First-principles data

Crystal & Case & Theory & Remark & Result \\
\hline
the gas-phase protolysis SiBr4 + HCl → SiBr3Cl + HBr & - & PBE0-D3(BJ)//ωB97X-D3(BJ) & the same calculation in ωB97M-V missed its lab check on activation energies & activation enthalpy at 298 K (from separated reactants, singlet path) 146.7 kJ/mol \\
the Σ77 (8-23)[11-2] symmetric tilt grain boundary in fcc Ir & - & PBEsol with spin–orbit coupling + Landauer transport & the same calculation in r2SCAN missed its lab check; may not be converged & specific resistance 0.472 fΩ m²; mean electron reflection probability 47.9 %; Landauer conductance per area 1.013 ×10¹⁵ S/m² \\
amorphous Si2N2O with 1.7 NH2, 3.4 OH and 3.4 NH per nm² & recoil ejection of NH2 from the surface, kick along the outward normal to the group NH2 as a whole, which has 1 N-Si bond to the surface and whose N lies 0.66 Å below the highest atom, 1.18 nm² cell at 0 K & RPBE on r2SCAN geometries & not checked against measurements; a learned potential made the glass & frozen-atom removal energy (to take neutral NH2 far away with every atom frozen) 4.67 eV \\
H-passivated Si(111) surface with one H per top-layer Si & ordered monolayer of the alkyne C10H18 (Si-H* + R-C≡CH → Si-CH=CHR*, R = octyl), 3.91 molecules per nm², 2 per cell & rev-vdW-DF2 & this kind of calculation missed its lab check & monolayer thickness (from the uncoated surface's top atom to the molecules', not counting H) 9.7 Å \\
hydroxyl-terminated α-Al2O3(0001), 15.3 bridging OH per nm² & reaction O-SiMe2(NMe2)* + H2O → O-SiMe2(OH)* + HNMe2 (co-reactant's ligand exchange; following O-H* + SiMe2(NMe2)2 → O-SiMe2(NMe2)* + HNMe2; the grafted Si is bonded to one O of the surface), 1.37 nm² cell & rev-vdW-DF2//r2SCAN+rVV10 & r2SCAN+rVV10 missed its lab check on barriers & activation barrier (from the adsorbed state) 1.64 eV; transition-state energy (relative to the separated reactants) 1.02 eV; reverse barrier (from the adsorbed products) 1.86 eV \\
a regular Si-Si bond near the interface of SiO2 on Si0.75Ge0.25(001) strained to Si & 1.4 Å into the Si0.75Ge0.25 from interface 1, at a site bonded to 1 O + 3 Si & HSE06 & one site in one model; one charge is only metastable; this method missed its lab check; includes rebonding & mass-weighted displacement ΔQ between the charge states (+2/0) 14.7 amu^½ Å \\
monoclinic (P21/c) ZrO2 with uncompensated vacancies on 3.12% of the O sites & clamped to the polar phase's (111) plane at 0% biaxial strain, in its own lowest orientation, Zr32O62 cell & r2SCAN+rVV10 & the monoclinic phase is strongly distorted & density 5.747 g/cm³; effective polar phonon frequency 268 cm-1 \\
an O vacancy with added N near the interface of amorphous HfO2 on amorphous InGa3Zn2O8 & 1.0 Å into the amorphous HfO2 from interface 1 & r2SCAN & one site in one model; a metastable level in HSE06; the same calculation in HSE06 missed its lab check & transition level above valence band of amorphous InGa3Zn2O8 (0/-1) 1.28 eV \\